Simulation summary

| Formula | Case | Functional | Remark | F 1s core-level binding energy (CLBE, from the surface's pre-adsorption vacuum level, aligned to one measured peak) [eV] |
|---|---|---|---|---|
| fluorinated monoclinic HfO2(-111), with 18.3 F per nm² | surface F atom (bonded to Hf; 0.5 Å below the adsorbate-free surface's top heavy atom) beside intact adsorbed XeF2, coverage 0.76 per nm² | HSE06 ΔSCF on r2SCAN+rVV10 geometries | its lab check passed, but had no case like this; the surface is metastable, as it has a lower form; a bond of the surface opens | 691.15 |